Simulation summary

Within r²SCAN, TaNi₄Pb (P4/nmm, #129) is found to have a crystal density of 11.28 g/cm³, a cohesive energy (E_coh) of 5.09 eV per atom and a Fermi-level density of states of 0.337 per eV per atom.
Within r²SCAN, TaNi₄IrCuTe₂ (C2/m, #12) is found to have a crystal density of 10.88 g/cm³, an energy relative to competing phases of 31 meV atom⁻¹, a cohesive energy (E_coh) of 4.98 eV per atom and a Fermi-level density of states of 0.36 per eV per atom.